Calculated properties

Within r2SCAN ΔSCF on r2SCAN+rVV10 geometries, a surface O atom (bonded to O and 5 La; 3.5 Å below the adsorbate-free surface's top heavy atom) beside reacted ClF3 (split into ClF2 (on La) and F (on La)) on hydroxylated (0001) surface of hexagonal La2O3 with 10.0 OH groups per nm² (adsorbed at an areal density of 0.83/nm²) (remark: its lab check passed, but had no case like this; one of several forms of this termination; the surface is metastable, as it has a lower form; the substrate's O line converged slowly; other products may be lower) is found to have an O 1s initial-state shift vs. the substrate line of 2.63 eV.